DFT results

- rhombohedral Pt₂Se₃ (R3̄m): TM mean density of states in a window of roughly ±0.2 eV centred on EF 0.507 states/eV per atom
- tetragonal Co₄Fe₃Si (I4/mmm): DFT (PBEsol) volume 10.8 Å³/atom